First-principles data

According to a collision-limit estimate on PBE0-D3(BJ), the gas-phase reaction MgCpEt → MgCp + Et (remark: not checked against measurements) has an upper limit of log10 k∞ (k∞ in s⁻¹) at 200 °C of -6.4, an upper limit of log10 k∞ (k∞ in s⁻¹) at 300 °C of -2.1 and an upper limit of log10 k∞ (k∞ in s⁻¹) at 400 °C of 1.0.